First-principles data

wurtzite gallium mononitride, Fe_Ga–Sn_Ga complex, charge +1, spin 5/2, about Cs symmetry, nucleus: Fe with 4 N at 1.95 to 1.99 Å, part of the defect and with the most spin | r2SCAN on HSE06 geometries (remark: transition-metal guests' couplings missed their lab check; the orbital term is left out, and may be large) | A_iso(⁵⁷Fe) -10.7 MHz | ⁵⁷Fe dipolar hyperfine parameter A_dip (A∥ = A_iso + 2A_dip) 0.05 MHz